compound	symmetry	case	method	remark	result
orthorhombic Ru₂CoNi	#47	-	r²SCAN	doubtful: it includes the strain energy of another functional's geometry	E_form 0.21 eV/atom
rhombohedral Cd₂SeTe	#160	+3% biaxial strain in the (0001) plane	PBE	-	out-of-plane strain normal to (0001) -2.297 %